HISS run on BeZn3SeTe3 [Cm] finished: Debye temperature derived from elastic moduli = 266.6 K